Simulation summary

Calculations on Re on Al's site in α-Al2O3 (R-3c) (charge +2, spin 1, about C1 symmetry, nucleus: O with 1 Re at 1.90 Å and 3 Al at 1.90 to 2.11 Å, 1.9 Å from the atom with the most spin) with PBEsol on HSE06 geometries yield a ¹⁷O A_iso of 0.51 MHz, an anisotropic ¹⁷O hyperfine coupling constant b (A∥ = a + 2b) of -6.20 MHz and a N↑ − N↓ in the atom's Voronoi cell of 0.105 electrons.